DFT results

DFT-r2SCAN run on Na2HgGeO4 in Pmn21 finished: electron mass (along a) = 0.27 m_e, electron mass (along c) = 0.40 m_e, electron mass (along b) = 0.44 m_e
r2SCAN+rVV10 run on Ba3Sn4P6 in P21/m finished: electron mass (along a) = 0.17 m_e, electron mass (along b) = 1.2 m_e, electron mass (normal to the ab plane) = 1.9 m_e
DFT-r2SCAN run on Gd3(BO3)S3 in P-1 finished: electron mass (at 8° from [1−10]) = 0.51 m_e, electron mass (at 27° from [110]) = 0.53 m_e, electron mass (normal to the ab plane) = 40 m_e
r2SCAN+rVV10 run on K2NpI6 in R-3 finished: electron mass (in the ab plane) = 6.6 m_e
DFT-r2SCAN run on Hg2PO3F in Ibam finished: electron mass (along b) = 0.24 m_e, electron mass (along c) = 0.49 m_e, electron mass (along a) = 0.61 m_e
DFT-r2SCAN run on Sr2Pb7O16 in R-3 finished: electron mass (in the ab plane) = 0.16 m_e, electron mass (along c) = 0.17 m_e
r2SCAN+U run on FeV2O6 in P1 finished: electron mass (at 14° from the normal to the bc plane) = 2.8 m_e, electron mass (at 11° from c) = 5.3 m_e, electron mass (at 8° from the normal to the ac plane) = 17 m_e
r2SCAN+rVV10 run on K2ZnTiSe4 in I-4 finished: electron mass (in the ab plane) = 1.0 m_e, electron mass (along c) = 1.0 m_e
r2SCAN+U run on Cu2Mn3V(PO4)6 in P1 finished: electron mass (at 7° from b) = 4.6 m_e, electron mass (at 20° from the normal to the bc plane) = 20 m_e
r2SCAN+U+rVV10 run on V2AtCl5 in Pm finished: electron mass (at 8° from the normal to the bc plane) = 5.8 m_e, electron mass (at 8° from c) = 10 m_e, electron mass (along b) = 46 m_e
r2SCAN+U run on Mg2Ta2VO8 in C2/c finished: electron mass (at 25° from the normal to the ab plane) = 2.6 m_e, electron mass (at 25° from a) = 3.9 m_e, electron mass (along b) = 9.7 m_e
r2SCAN+rVV10 run on KI2 in I4/mmm finished: electron mass (in the ab plane) = 3.0 m_e, electron mass (along c) = 0.27 m_e